Calculated properties

1. monoclinic Y$_{6}$Ge$_{2}$AsTe$_{3}$ (space group C2/m): r2SCAN+rVV10 bulk modulus 70 GPa
2. monoclinic La$_{6}$Ir$_{3}$Au$_{2}$ (space group C2/m): r2SCAN meta-GGA bulk modulus 50 GPa